At the ωB97X-D3(BJ) level, gaseous MgS (name: magnesium monosulfide) shows a distance between Mg and S of 2.119 angstrom.

At the PBE0-D3(BJ) level, gaseous Mg(SMe)2 shows a central-atom-to-ligand Mg-S distance of 2.284 angstrom, an IAO partial charge of the central Mg atom of 1.45 e and a QTAIM charge on the central Mg of 1.59 e.